Within r2SCAN+rVV10//rev-vdW-DF2, c-CCHCH2CHCHCHCHCH/Rh(100) (remark: the same calculation in rev-vdW-DF2 missed its lab check) is found to have a formation energy (against CH4(g) and H2(g)) of 7.18 eV.
Within HSE06 on r2SCAN geometries, Ru_i in amorphous SnO2 (electron chemical potential at midgap) (remark: not checked against measurements; a learned potential made the glass; the cell was lower at charge +1, +2, +3 and +4, which isn't counted; charge or spin leaves the guest in some cells; an electronic state is unsure) is found to have a most stable charge state of 0.00 e.
Substitutional vanadium on the B site in BN [F-43m] (charge 0, spin 1, about Td symmetry, nucleus: V with 4 N at 1.83 Å, part of the defect and with the most spin) was studied in DD-PBE0 on HSE06 geometries (remark: transition-metal guests' couplings missed their lab check; the orbital term is left out, and may be large), where its axial ⁵¹V hyperfine coupling b (A∥ = a + 2b) equals 0.00 MHz.
The N–Ti complex (N(i)–Ti(Hf)) in monoclinic HfO2 [P21/c] (spin state with total moment 1 μB for defect charge +2 and 0 μB for defect charge +1) was studied in DFT (r2SCAN) (remark: a lower electronic state was found; such values missed their lab check), where its effective phonon energy (charge +2, along the +2/+1 configuration coordinate) equals 37 meV, its relaxation energy (charge +1, from the geometry of charge +2) equals 2.12 eV, its Huang Rhys factor (charge +1, from the geometry of charge +2) equals 35, its effective phonon energy (charge +1, along the +2/+1 configuration coordinate) equals 58 meV and its emission width at 0 K (electron capture at charge +2) equals 0.47 eV.
Within r2SCAN ΔSCF on r2SCAN+rVV10 geometries, an O atom (in Cl2OV; bonded to V) of the adsorbed product of the step Si-H* + VOCl3 → Si-VOCl2* + HCl on H-covered Si(100)-p(2×1) with all dimers doubly occupied (one H per dimer Si) (coverage = 0.85/nm2) (remark: not checked against measurements; the product may have lower forms; less sure, as electrons probably drifted into a level that the hole pulls down) is found to have a core-level O 1s binding-energy shift (relative to O bonded to V in gaseous VOCl3) of -3.15 eV and a final-state (screening) part of the O 1s shift (relative to O bonded to V in gaseous VOCl3) of -2.33 eV.
Within DFT (r2SCAN), Si_Ga substitutional defect at a 30° Shockley partial with Sb core in GaSb [F-43m] (Burgers vector 1/6⟨112⟩, line along ⟨110⟩, glide plane (111), core structure: glide set, with its core atoms paired along the line, one defect per 17.3 Å of line) (remark: this method missed its lab check in Si; includes the potential of a charged line, which depends on the cell) is found to have a binding energy to the dislocation (positive if they attract, Fermi level 0.09 eV above the valence band) of 0.05 eV and a binding energy to the dislocation (positive if they attract, Fermi level 0.36 eV above the valence band) of 0.23 eV.
Within DFT (r2SCAN), B on Ge's site next to a vacancy of Si in zinc-blende SiGe [F-43m] (an ordered alloy, charge +1, C3v symmetry, local vibrational mode: the 2nd highest of 4, mostly of atoms other than the defect's B, degenerate, in a phonon gap) is found to have a share of the mode's kinetic energy (on a Si 2.04 Å from the defect's B, the highest in share of 3 such) of 0.30, a share of the mode's kinetic energy (on a Si 2.04 Å from the defect's B, the 2nd highest in share of 3 such) of 0.17, a share of the mode's kinetic energy (on a Si 2.04 Å from the defect's B, the 3rd highest in share of 3 such) of 0.04 and a share of the mode's kinetic energy (on a nearby Ge) of 0.02.
the reaction AlI3* → AlI2* + I* on Al/Ni-terminated NiAl(110) precovered with 2.4 dmap per nm² (1.64 nm² cell, dmap: 1-dimethylamino-2-propoxide) was studied in harmonic transition-state theory on RPBE//rev-vdW-DF2 (remark: the layer has a lower arrangement that the search missed; the saddle has no imaginary mode on a rigid slab; any barrier to entering the layer is left out; may be too fast, as any rise to the separated fragments isn't counted), where its log10 of the reaction probability per collision from the gas (300 °C, if the layer doesn't block it) equals -9.7.
Within PBEsol ΔSCF on r2SCAN+rVV10 geometries, a C atom (bonded to 3 H and C; one of 2 alike) of intact adsorbed acetone on bare cubic TaN(100), distorted (coverage 0.65 per nm²) (remark: not checked against measurements; the thin slab distorts; the surface is metastable, as it has a lower form; the slab is probably too thin, so it may be 0.4 eV off) is found to have a core-level C 1s binding-energy shift (relative to C bonded to 3 H and C in gaseous acetone, after adding the adsorbate-free surface's work function) of -3.00 eV.
An ordered monolayer of the silanetriol C18H40O3Si (O-H* + R-Si(OH)3 → O-Si(OH)2R* + H2O, R = octadecyl) on hydroxylated wurtzite ZnO(0001), with 5.6 bridging OH per nm² (3.7 molecules/nm², 2 per cell) was studied in r2SCAN+rVV10 on rev-vdW-DF2 geometries (remark: not checked against measurements; the polar slab has an unscreened field; the silanes aren't cross-linked; protons moved, so the layer isn't quite the equation's product; includes a rearrangement of the surface), where its reaction energy per molecule (from the uncoated surface and the gas, negative if favourable) equals -3.04 eV.
Within harmonic transition-state theory on optB88-vdW//rev-vdW-DF2, CH3CHCH2(a) → CH2CHCH2(a) + H(a) on the Al-terminated (10-11) face of Ni2Al3 (remark: the same calculation in rev-vdW-DF2 missed its lab check on barriers) is found to have a log10 of the forward rate constant in s⁻¹ (200 °C) of 3.3, a log10 of the forward rate constant in s⁻¹ (300 °C) of 5.0, a log10 of the forward rate constant in s⁻¹ (400 °C) of 6.2, a log10 of the backward rate constant in s⁻¹ (300 °C, per site at unit coverages) of 2.9 and a log10 of the reaction probability per collision from the gas (300 °C) of 0.0.
the aqueous oxidation of the Si-Ge bond of Si(OH)3-GeH3 (a cluster model of SiGe) by H2O2 with NH3 (3 further explicit waters, etchant at 1 mol/L, its parts already together, multistep oxidation) was studied in PBE0-D3(BJ)/SMD//B3LYP-D4 (remark: this method missed its lab check; ωB97M-V's barriers for Ge and SiGe are far above those from measured etch rates), where its Gibbs energy barrier at 25 °C (largest rise from the reactants or any minimum reached first) equals 53.7 kJ/mol and its log10 of the Eyring rate per bond in s⁻¹ (25 °C, 1 mol/L of preassociated etchant) equals 3.4.